Q: What does r²SCAN's bands fitted to HSE06's (with spin-orbit coupling) give for rhombohedral LaGaSe2 in R-3m, rhombohedral (temperature: 300, bands: hse06, carriers: electrons, doping: 19)?
A: The E_g of the adopted band structure in HSE06 with spin-orbit interaction is 1.54 eV.

Task: estimate the r²SCAN's bands fitted to HSE06's (with spin-orbit coupling) result for Ba3Sc(CO3)F7 in Cmcm.
Answer: E_g of the adopted band structure in HSE06 with spin-orbit interaction 7.15 eV